DFT results

1. W2Mo7Pt3 (space group Pm), neutral Pt-on-W antisite, 24-atom cell, from the pure elements: hybrid DFT (HSE06) (remark: doubtful: it includes the strain energy of another functional's geometry) formation enthalpy -1.03 eV